DFT results

Formula; Symmetry; Theory; Density of states within about 0.4 eV of the Fermi level [states/eV per atom]
Mo3ReS6Te2; P1; r2SCAN+D3(BJ); 0.236